Computed values

adsorbate-free monoclinic WO3(001), recoil ejection of WO from the surface, kick along the outward normal to the group WO as a whole, which has 5 W-O bonds to the surface and whose W lies 1.65 Å below the highest atom, 1.08 nm² cell at 0 K by DFT-r2SCAN => mean W–O anchoring bond length, pre-kick 2.02 angstrom, intragroup W-O bond length before the kick 1.69 angstrom, net Bader (AIM) charge on the group in the pre-recoil state 2.07 e, Bader charge on the kicked W atom before the kick 2.75 e, average net atomic charge (Bader) per O atom bonded to it before the recoil is applied -0.96 e